PET-OMAD-S (machine-learned potential) gives B substituting for C (site 2 of 3) in Zr8C3N5 in Cm (1 in 9) a substitution energy E<sub>sub</sub> of 0.99 eV. PBEsol predicts that a bromine-for-sulfur substitution in a sheet of GaS (1 in 18) has a substitution energy E<sub>sub</sub> of 1.58 eV. PBEsol predicts that a tin-for-indium substitution in corundum-type In<sub>2</sub>O<sub>3</sub> (1 in 16) has a substitution energy E<sub>sub</sub> of 0.09 eV. SevenNet-l3i5 (machine-learned potential) gives a tin-for-lead substitution in PbLi<sub>2</sub>GeSe<sub>4</sub> in I-4, #82 (1 in 4) a substitution energy E<sub>sub</sub> of 0.43 eV. PBEsol gives a molybdenum-for-niobium substitution in Al<sub>2</sub>Ru<sub>4</sub>NbTi in R-3m, #166 (1 in 4) a substitution energy E<sub>sub</sub> of 0.71 eV. PBEsol gives a sulfur-for-selenium substitution in SnGe<sub>2</sub>SeTe<sub>2</sub> in P3m1, #156 (1 in 4) a substitution energy E<sub>sub</sub> of 0.00 eV. r²SCAN predicts that a zinc-for-indium substitution (site 2 of 2) in In<sub>2</sub>Ag<sub>3</sub>Zr<sub>3</sub> in Pmm2, #25 (1 in 8) (remark: doubtful: it includes the strain energy of another functional's geometry) has a substitution energy E<sub>sub</sub> of 0.57 eV. revPBE predicts that an indium-for-aluminum substitution (4-fold site) in Al<sub>3</sub>AuLa in I4mm, #107 (1 in 15) (remark: doubtful: it includes the strain energy of another functional's geometry) has a substitution energy E<sub>sub</sub> of 0.55 eV. PBEsol predicts that a bromine-for-sulfur substitution (site 3 of 6) in ordered Hg<sub>0.5</sub>Zn<sub>0.5</sub>S in Cm, #8 (1 in 18) has a substitution energy E<sub>sub</sub> of 0.65 eV. MACE-MPA-0+D3(BJ) (machine-learned potential) gives Si substituting for Ga in InGaO3 in R32 (1 in 8) a substitution energy E<sub>sub</sub> of -1.44 eV. MACE-MPA-0 (machine-learned potential) gives a bismuth-for-tin substitution in SnSe<sub>2</sub> in I4<sub>1</sub>/amd, #141 (1 in 8) a substitution energy E<sub>sub</sub> of 0.49 eV. PBE gives an iodine-for-tellurium substitution (site 1 of 4) in ordered Sb<sub>2</sub>Se<sub>0.5</sub>S<sub>0.5</sub>Te<sub>2</sub> in P1, #1 (1 in 12) a substitution energy E<sub>sub</sub> of 0.05 eV. PET-OMAD-S (machine-learned potential) predicts that a beryllium-for-aluminum substitution (site 1 of 7) in Al<sub>7</sub>P<sub>2</sub>As<sub>5</sub> in R3m, #160 (1 in 21) has a substitution energy E<sub>sub</sub> of 1.18 eV. PBE predicts that Si substituting for N (site 2 of 3) in B4N3P in Cm (1 in 15) (remark: doubtful: it includes the strain energy of another functional's geometry) has a substitution energy E<sub>sub</sub> of 6.54 eV. PBEsol predicts that Zn substituting for B in w-BN in P63mc (1 in 18) has a substitution energy E<sub>sub</sub> of 6.79 eV. LDA predicts that Pb substituting for Sc in ScAl5N6 in R3 (1 in 4) has a substitution energy E<sub>sub</sub> of 6.55 eV. PET-OMat-S (machine-learned potential) gives a gallium-for-silicon substitution in 3C-SiC (1 in 16) a substitution energy E<sub>sub</sub> of 2.29 eV. r²SCAN gives a gallium-for-silicon substitution (site 1 of 4) in Si<sub>6</sub>C<sub>5</sub>Ge in Pmm2, #25 (1 in 24) a substitution energy E<sub>sub</sub> of 0.32 eV. WC predicts that a silicon-for-aluminum substitution in ordered Al<sub>0.25</sub>Ga<sub>0.75</sub>P in P-43m, #215 (1 in 4) (remark: doubtful: it includes the strain energy of another functional's geometry) has a substitution energy E<sub>sub</sub> of 1.72 eV. r²SCAN predicts that a selenium-for-sulfur substitution in GaZnPS in R3m, #160 (1 in 7) has a substitution energy E<sub>sub</sub> of 0.30 eV. PBEsol gives Se substituting for N in gamma-Ge3N4 in Fd-3m (1 in 16) (remark: doubtful) a substitution energy E<sub>sub</sub> of 3.80 eV. MACE-MPA-0 (machine-learned potential) predicts that a tellurium-for-bromine substitution in CsCl-type CsBr in Pm-3m, #221 (1 in 16) has a substitution energy E<sub>sub</sub> of 2.82 eV. PBE predicts that a lead-for-magnesium substitution in MgLi<sub>2</sub> in Cmcm, #63 (1 in 12) has a substitution energy E<sub>sub</sub> of -1.13 eV. optB88-vdW gives a lanthanum-for-hafnium substitution in SnHfS<sub>4</sub> in P2/m, #10 (under +1.5% of biaxial strain in the (100) plane ({0001} on the underlying hexagonal axes), 1 in 4) a substitution energy E<sub>sub</sub> of 1.10 eV. PBEsol+D3(BJ) gives an antimony-for-germanium substitution (site 1 of 2) in ordered Sn<sub>0.5</sub>GeSi<sub>1.5</sub>N<sub>4</sub> in Pm, #6 (1 in 4) (remark: doubtful: it includes the strain energy of another functional's geometry) a substitution energy E<sub>sub</sub> of 3.45 eV. PBEsol+D3 gives an indium-for-zinc substitution (site 1 of 2) in Zn<sub>2</sub>CdTe<sub>3</sub> in P3m1, #156 (1 in 8) (remark: doubtful: it includes the strain energy of another functional's geometry) a substitution energy E<sub>sub</sub> of 0.59 eV. MACE-MPA-0+D3(BJ) (machine-learned potential) gives a sulfur-for-oxygen substitution (site 1 of 3) in ordered Hf<sub>0.25</sub>Ti<sub>0.75</sub>O<sub>2</sub> in C222, #21 (1 in 24) a substitution energy E<sub>sub</sub> of 4.01 eV. MACE-MPA-0 (machine-learned potential) gives a cadmium-for-tin substitution (next to 14 Li) in Sn<sub>2</sub>Li<sub>7</sub> in Cmmm, #65 (1 in 8) a substitution energy E<sub>sub</sub> of 1.19 eV. PET-OMat-S (machine-learned potential) gives a boron-for-nitrogen substitution (next to 6 Hf) in ZrHfCN in R3m, #160 (1 in 8) a substitution energy E<sub>sub</sub> of 2.27 eV. PBE gives a nitrogen-for-oxygen substitution (site 3 of 3) in ordered Ge<sub>0.25</sub>Sn<sub>0.75</sub>O<sub>2</sub> in Immm, #71 (1 in 16) a substitution energy E<sub>sub</sub> of 4.34 eV. PBE predicts that an antimony-for-tellurium substitution (next to 3 Ge and 3 Sn) in Sn<sub>2</sub>GeSeTe<sub>2</sub> in P3m1, #156 (1 in 8) (remark: doubtful: it includes the strain energy of another functional's geometry) has a substitution energy E<sub>sub</sub> of 0.68 eV. PBEsol+D3(BJ) gives a substitutional arsenic atom in Se in P3<sub>1</sub>21, #152 (1 in 27) (remark: doubtful: it includes the strain energy of another functional's geometry) a substitution energy E<sub>sub</sub> of 0.07 eV.